[r²SCAN+rVV10] SiH2(NEt2)2 adsorbed on Ge(100)-(2×1), with one Cl on each dimer atom, coverage 0.39 per nm², intact: shortest nonbonded distance from adsorbate Si to surface Cl = 3.42 Å